Calculated properties

covellite copper(II) sulfide in P63/mmc, P-on-S substitution (PS) (4-fold site), x_P = 16.7% by r²SCAN → density of states within about 0.4 eV of the Fermi energy 0.328 states/eV per atom
Ti5In2Sb in I4/mmm, neutral Sb interstitial, 32-atom cell by PBEsol → density of states within about 0.4 eV of the Fermi energy 0.894 states/eV per atom
WCr2 in Fd-3m, neutral Cr-on-W antisite, 24-atom cell by r²SCAN → density of states within about 0.4 eV of the Fermi energy 1.098 states/eV per atom, spin polarization near the Fermi level 2.09 %, net spin magnetic moment per cell 4.432 Bohr magnetons, maximum spin magnetic moment on a single atom 2.887 Bohr magnetons
CdI2-type zirconium ditelluride, Cr-on-Zr substitution (CrZr), 1 in every 9 substituted by HSE06 → density of states within about 0.4 eV of the Fermi energy 0.164 states/eV per atom, spin polarization near the Fermi level 4.40 %, net spin magnetic moment per cell 2.865 Bohr magnetons, maximum spin magnetic moment on a single atom 3.388 Bohr magnetons
double perovskite Ba2LuIrO6, neutral Lu-on-Ba antisite defect (LuBa), periodic cell with 30 atoms by PBEsol → density of states within about 0.4 eV of the Fermi energy 0.426 states/eV per atom, spin polarization near the Fermi level -42.46 %, net spin magnetic moment per cell 4.987 Bohr magnetons, maximum spin magnetic moment on a single atom 0.796 Bohr magnetons
scandium nickel silicide ScNi6Si6 in P-31m by LDA → density of states within about 0.4 eV of the Fermi energy 0.531 states/eV per atom
BaIrPdO6 in P312 by PBEsol (remark: doubtful: the moment doesn't fit the electron count, so bands are partly filled on this k-mesh) → density of states within about 0.4 eV of the Fermi energy 0.462 states/eV per atom, spin polarization near the Fermi level 5.58 %, maximum spin magnetic moment on a single atom 0.995 Bohr magnetons
Nb2MoZn in P4/mmm, Hf substituting for Nb, 1 in 16 by LDA → density of states within about 0.4 eV of the Fermi energy 0.583 states/eV per atom
Sc2Ti2N3 in P-1, O substituting for N (next to 4 Sc and 2 Ti), 1 in 15 by BEEF-vdW → density of states within about 0.4 eV of the Fermi energy 0.424 states/eV per atom
MgScPt4Si2 in Amm2 by r2SCAN+SOC → density of states within about 0.4 eV of the Fermi energy 0.287 states/eV per atom
La2AsSb in R-3m, P-on-Sb substitution (PSb), 1 in every 7 substituted by r²SCAN → density of states within about 0.4 eV of the Fermi energy 0.121 states/eV per atom
HfTiS2Se2 in Pm, neutral S monovacancy (VS) (next to 1 Hf and 2 Ti), periodic cell with 24 atoms by rev-vdW-DF2 → density of states within about 0.4 eV of the Fermi energy 0.425 states/eV per atom